With DFT (r2SCAN), we obtain for a Ga atom (bonded to 5 O at 1.85 to 2.06 Å) (the higher in coupling of 2 such) in amorphous oxide of In and Ga in the atomic ratio 1:2 (quenched sample no. 5, free of defects) (remark: such values missed their lab check; a learned potential made the glass) a NQCC C_Q for Ga-71 of 11.1 MHz and a quadrupolar asymmetry of 0.86.